## SrSeO3 (P21/m)
DFT (PBEsol) results
ΔE$_f$: -1.97 eV/atom
observed: SrSeO3 (phase not stated): formation enthalpy -250.4 kcal/mol (298 K)

## SiSSe, two-dimensional structure, bilayer, 180° twist, Se on top of Se
PBE+D3(BJ) results
remark: doubtful
valence band maximum below the vacuum level: 5.87 eV

## A15 triniobium aluminide (Pm$\bar{3}$n)
DFT (PBE) results
near-Fermi-level density of states (DOS, window half-width ≈ 0.4 eV): 1.264 states/eV per atom

## FeRuCo$_3$Ni$_3$ (P$\bar{4}$m2), 1:1 superlattice
PET-OMat-S (machine-learned potential) results
average volume per atom: 11.4 Å³ per atom

## SnBiSbTe$_4$, two-dimensional structure, two stacked monolayers, same orientation, tellurium above deeper-lying tellurium
rVV10 results
remark: doubtful
EA: 4.64 eV

## InGaSe2 (Pmn21)
PET-OMAD-S (machine-learned potential) results
elastic Debye temperature θ$_D$: 201.6 K

## Cs$_2$SnGeI$_4$Br$_2$ (Pmmm), 1:1 superlattice
DFT (PBEsol) results
CBM effective mass: 0.23 mₑ

## WMoSe$_2$S$_2$ (P$\bar{6}$m2), 4:4 superlattice
PBE+D3(BJ) results
average volume per atom: 18.5 Å³ per atom